formula	symmetry	system	theory	remark	result
diamond-cubic Ge	Fd$\bar{3}$m	B–N defect pair ($\mathrm{B_{Ge}}$–$\mathrm{N_{Ge}}$), total magnetic moment 0 μB for q = 0 and 1 μB for q = -1	r2SCAN	the pair isn't bound at some charges; such values missed their lab check	Franck–Condon shift d$_{FC}$ in charge state 0, from the geometry of charge state -1 0.05 eV; dimensionless Huang–Rhys coupling constant S for the defect relaxing in charge state 0 from its charge -1 geometry 2.6; effective harmonic phonon energy of the q = 0 potential energy curve in the 0/-1 configuration coordinate diagram 21 meV; Franck–Condon shift d$_{FC}$ in charge state -1, from the geometry of charge state 0 0.04 eV; dimensionless Huang–Rhys coupling constant S for the defect relaxing in charge state -1 from its charge 0 geometry 2.2; effective harmonic phonon energy of the q = -1 potential energy curve in the 0/-1 configuration coordinate diagram 18 meV
cubic Y2O3	Ia-3	Sn on Y's site, on the Y site with 6 O neighbours at a mean 2.28 Å, net spin 0 μB at charge -1 and 1 μB at charge -2	r2SCAN	one charge is never the lowest (negative U); from an extrapolated curve; such values missed their lab check	Franck–Condon shift d$_{FC}$ in charge state -2, from the geometry of charge state -1 1.10 eV; dimensionless Huang–Rhys coupling constant S for the defect relaxing in charge state -2 from its charge -1 geometry 50
alpha-Al2O3	R-3c	C on Al's site next to a vacancy of O, net spin 0 μB at charge +3 and 1 μB at charge +2, in a metastable form at charge +3	HSE06	one charge is never the lowest (negative U); such values missed their lab check	Franck–Condon shift d$_{FC}$ in charge state +3, from the geometry of charge state +2 2.34 eV; dimensionless Huang–Rhys coupling constant S for the defect relaxing in charge state +3 from its charge +2 geometry 31; effective harmonic phonon energy of the q = +3 potential energy curve in the +3/+2 configuration coordinate diagram 71 meV; Franck–Condon shift d$_{FC}$ in charge state +2, from the geometry of charge state +3 2.23 eV; dimensionless Huang–Rhys coupling constant S for the defect relaxing in charge state +2 from its charge +3 geometry 27; effective harmonic phonon energy of the q = +2 potential energy curve in the +3/+2 configuration coordinate diagram 78 meV
hexagonal GaN	-	Mg–Zn defect pair ($\mathrm{Mg_{Ga}}$–$\mathrm{Zn_{Ga}}$), total magnetic moment 1 μB for q = -1 and 0 μB for q = -2	HSE06	the pair isn't bound at some charges; such values missed their lab check	Franck–Condon shift d$_{FC}$ in charge state -1, from the geometry of charge state -2 0.40 eV; dimensionless Huang–Rhys coupling constant S for the defect relaxing in charge state -1 from its charge -2 geometry 9.4; effective harmonic phonon energy of the q = -1 potential energy curve in the -1/-2 configuration coordinate diagram 32 meV; Franck–Condon shift d$_{FC}$ in charge state -2, from the geometry of charge state -1 0.53 eV; dimensionless Huang–Rhys coupling constant S for the defect relaxing in charge state -2 from its charge -1 geometry 11; effective harmonic phonon energy of the q = -2 potential energy curve in the -1/-2 configuration coordinate diagram 39 meV
InGaZnO4	P2/m	Li on Zn's site next to N on O's site, with its cations ordered, on the O site with 2 Ga + 2 Zn neighbours at a mean 2.03 Å, net spin 0 μB at charge 0 and 1 μB at charge -1, in a metastable form at charge 0	DD-r2SCAN	one charge is never the lowest (negative U); a lower electronic state was found; such values missed their lab check	Franck–Condon shift d$_{FC}$ in charge state 0, from the geometry of charge state -1 0.73 eV; dimensionless Huang–Rhys coupling constant S for the defect relaxing in charge state 0 from its charge -1 geometry 18; effective harmonic phonon energy of the q = 0 potential energy curve in the 0/-1 configuration coordinate diagram 32 meV; Franck–Condon shift d$_{FC}$ in charge state -1, from the geometry of charge state 0 0.87 eV; dimensionless Huang–Rhys coupling constant S for the defect relaxing in charge state -1 from its charge 0 geometry 20; effective harmonic phonon energy of the q = -1 potential energy curve in the 0/-1 configuration coordinate diagram 36 meV
anatase TiO$_{2}$	I4$_{1}$/amd	substitutional N on the O site, N↑ − N↓ equivalent to 1 μB at q = +2 and 0 μB at q = +1, higher-lying local minimum at q = +2	DD-r2SCAN	one charge is never the lowest (negative U); such values missed their lab check	Franck–Condon shift d$_{FC}$ in charge state +2, from the geometry of charge state +1 1.35 eV; dimensionless Huang–Rhys coupling constant S for the defect relaxing in charge state +2 from its charge +1 geometry 35; effective harmonic phonon energy of the q = +2 potential energy curve in the +2/+1 configuration coordinate diagram 34 meV; Franck–Condon shift d$_{FC}$ in charge state +1, from the geometry of charge state +2 1.26 eV; dimensionless Huang–Rhys coupling constant S for the defect relaxing in charge state +1 from its charge +2 geometry 32; effective harmonic phonon energy of the q = +1 potential energy curve in the +2/+1 configuration coordinate diagram 34 meV
monoclinic ZrO$_{2}$	-	substitutional Cd on the Zr site, total magnetic moment 1 μB for q = -1 and 0 μB for q = -2	HSE06	one charge is never the lowest (negative U); such values missed their lab check	Franck–Condon shift d$_{FC}$ in charge state -1, from the geometry of charge state -2 0.95 eV; dimensionless Huang–Rhys coupling constant S for the defect relaxing in charge state -1 from its charge -2 geometry 24; effective harmonic phonon energy of the q = -1 potential energy curve in the -1/-2 configuration coordinate diagram 33 meV; Franck–Condon shift d$_{FC}$ in charge state -2, from the geometry of charge state -1 1.34 eV; dimensionless Huang–Rhys coupling constant S for the defect relaxing in charge state -2 from its charge -1 geometry 32; effective harmonic phonon energy of the q = -2 potential energy curve in the -1/-2 configuration coordinate diagram 36 meV
diamond cubic Si	Fd-3m	Au on Si's site next to interstitial Si, net spin 1 μB at charge 0 and 0 μB at charge -1, in a metastable form at charge 0	r2SCAN	it has rearranged away from the named sites; one charge is never the lowest (negative U); from an extrapolated curve; such values missed their lab check	Franck–Condon shift d$_{FC}$ in charge state 0, from the geometry of charge state -1 0.27 eV